DFT results

DFT-HSE06 run on Sr2ThF8 in I4/mmm finished: computed minimum vertical gap between the valence and conduction bands = 9.07 eV, computed band gap including spin-orbit coupling = 9.04 eV, computed lowest direct energy gap with spin–orbit effects = 9.06 eV
DFT-HSE06 run on Bi2Co2O7 in Fd-3m finished: computed minimum vertical gap between the valence and conduction bands = 0.49 eV
DFT-HSE06 run on Fe2Pt2O7 in Fd-3m finished: computed minimum vertical gap between the valence and conduction bands = 2.71 eV, computed band gap including spin-orbit coupling = 2.60 eV
DFT-HSE06 run on K3SbTe3 in P213 finished: computed minimum vertical gap between the valence and conduction bands = 2.40 eV, computed band gap including spin-orbit coupling = 2.18 eV, computed lowest direct energy gap with spin–orbit effects = 2.18 eV